bare a-InGaZnO4, one impact of a neutral 5 eV H atom, incident along the normal, aimed at a point 0.1 Å from the highest In atom, on a line that passes 1.69 Å from O at the top and 0.10 Å from In 1.2 Å below the top, slab at 0 K by r2SCAN molecular dynamics (remark: not checked against measurements; one trajectory, not a mean; a learned potential made the glass) => kinetic energy of the reflected H 4.70 eV, share of its energy that the reflected H keeps 93.9 %, exit angle of the reflected H (from the normal) 10 degrees, scattering angle of the reflected H (from its incident direction) 170 degrees